{"formula": "thiospinel Cr2MgS4", "xc": "r²SCAN", "G-modulus [GPa]": 36, "elastic modulus [GPa]": 94}
{"formula": "HfTa3C4", "sg": "Cmmm", "case": "(010) surface", "xc": "r²SCAN", "surface energy γ [J/m^2]": 1.73}
{"formula": "AuLaO", "sg": "P4/nmm", "xc": "r²SCAN", "bulk modulus B [GPa]": 79}
{"formula": "ZrMgO3", "sg": "R-3", "xc": "HSE", "formation enthalpy [eV per atom]": -3.21}
{"formula": "NbBi3O7", "sg": "P-1", "xc": "r2SCAN+rVV10", "G-modulus [GPa]": 34, "elastic modulus [GPa]": 83}
{"formula": "Mn2TlCl6", "sg": "P-31m", "xc": "r2SCAN+U+rVV10", "cell volume per atom [A^3/atom]": 24.8}
{"formula": "Pr2SeS2", "sg": "P-3m1", "xc": "HSE", "cell volume per atom [A^3/atom]": 27.4}
{"formula": "Zn3K2SiAs4", "sg": "C222", "xc": "G0W0 from r2SCAN (with r2SCAN's spin-orbit coupling added)", "computed direct QP gap (G₀W₀+SOC) [eV]": 1.17, "computed energy difference between the lowest direct and fundamental quasiparticle gaps (G₀W₀ including spin–orbit coupling) [eV]": 0.00}
{"formula": "CdP4", "sg": "P21/c", "case": "temperature: 300", "xc": "Boltzmann equation in PET-MAD, on a structure that the potential relaxed and DFT didn't", "average lattice thermal conductivity at 300 K from the Boltzmann transport equation with a machine-learned potential [W/(m·K)]": 1.22, "κph at 300 K along the most thermally conductive direction, from the BTE using a machine learning potential (MLP) [W/(m·K)]": 1.49, "lattice contribution to the thermal conductivity at 300 K, minimized over direction (Boltzmann equation, ML interatomic potential) [W/(m·K)]": 0.90, "ratio of κL along the most conductive direction to that along the least conductive at 300 K (Boltzmann transport, ML interatomic potential)": 1.65, "mean lattice contribution to the thermal conductivity at 300 K with all elements monoisotopic (Boltzmann equation, machine-learnt potential) [W/(m·K)]": 1.22, "phonon ⟨Γ/ω⟩ at 300 K (MLIP, BTE) [%]": 3.67}
{"formula": "Cu2ZnIn2S5", "sg": "C2221", "xc": "r²SCAN", "density ρ [g/cm3]": 4.63, "E_hull (compound itself excluded from the hull) [meV/atom]": 3, "cohesive energy [eV per atom]": 3.59}
{"formula": "Y3Sb2Te", "sg": "I4/mmm", "xc": "GGA-PBEsol", "phonon-limited resistivity along the most conductive direction at 300 K, including spin-orbit coupling [micro-ohm cm]": 20.99, "anisotropy of the resistivity tensor (largest/smallest eigenvalue) with spin-orbit effects": 1.00, "phonon-limited resistivity at 77 K from the Ziman formula, including spin-orbit coupling [micro-ohm cm]": 3.70, "phonon-limited TCR at 300 K with SOC [% per K]": 0.353, "Drude relaxation time at 300 K with spin-orbit coupling [fs]": 15.3, "unscreened plasma energy ħω_p (PBEsol, spin-orbit interaction included) [eV]": 3.89}
{"formula": "PrPd4Sb2", "sg": "P42/mnm", "case": "(301) surface", "xc": "r²SCAN", "WF [eV]": 4.19}